First-principles data

With DFT-r2SCAN, we obtain for MgCd2ZnTe4 [Cm, monoclinic] (remark: doubtful: it includes the strain energy of another functional's geometry) a ΔH_mix relative to Cd3ZnTe4 (Cm) and Mg3ZnTe4 (Cm) of 0.269 meV per atom.